{"compound": "amorphous SiO2 with a surface OH density of 4.1 nm⁻²", "system": "band of the rock of CH3 bonded to N (mixed with the rock of CH3 bonded to C; the lower in wavenumber of 2 such; 3 modes per cell) at the reacting site before the step O-H* + (O)2Hf(NEtMe)2* → (O)3Hf(NEtMe)* + HNEtMe (earlier: Hf(NEtMe)4 binds at O-H and loses NEtMe as HNEtMe, then the grafted group loses NEtMe as HNEtMe to another O-H), 1.5 nm² surface cell", "method": "r2SCAN+rVV10", "remark": "such values missed their lab check in r2SCAN+rVV10; one small patch, and a learned potential made the glass", "harmonic wavenumber of the band's lowest mode [cm-1]": 1098, "harmonic wavenumber of the band's highest mode [cm-1]": 1120}
{"compound": "Ir(111), with a quarter layer of O in fcc hollows (2×2)", "system": "band of the antisymmetric deformation of CH3 bonded to Pt (6 modes per cell) at the reacting site after the step Pt(MeCp)Me3 → C9H15Pt* + H* (Pt(MeCp)Me3 dissociates at a C-H bond of the ring's methyl), 1.0 nm² cell", "method": "r2SCAN+rVV10", "remark": "such values missed their lab check in r2SCAN+rVV10; the product may have lower forms", "harmonic wavenumber of the band's lowest mode [cm-1]": 1435, "harmonic wavenumber of the band's highest mode [cm-1]": 1462}
{"compound": "amorphous InGaZnO4 with a surface OH density of 6.9 nm⁻²", "system": "band of the antisymmetric C-H stretch of CH2 bonded to C and O (3 modes per cell) at the reacting site after the step O-H* + Si(OEt)4 → O-Si(OEt)3* + EtOH, 1.2 nm² surface cell", "method": "r2SCAN+rVV10", "remark": "such values missed their lab check in r2SCAN+rVV10; one small patch, and a learned potential made the glass; the product may have lower forms", "harmonic wavenumber of the band's lowest mode [cm-1]": 3043, "harmonic wavenumber of the band's highest mode [cm-1]": 3057}
{"compound": "bare ruthenium (0001) substrate", "system": "band of the bend of CH bonded to two C and Ru (mixed with the rock of CH3 bonded to C; the 3rd highest in wavenumber of 4 such; 2 modes per cell) at the reacting site after the step Cu(acac)2 → Cu(acac)* + acac*, 1.0 nm² surface cell", "method": "r2SCAN+rVV10", "remark": "such values missed their lab check in r2SCAN+rVV10; the product may have lower forms", "harmonic wavenumber of the band's lowest mode [cm-1]": 910, "harmonic wavenumber of the band's highest mode [cm-1]": 936}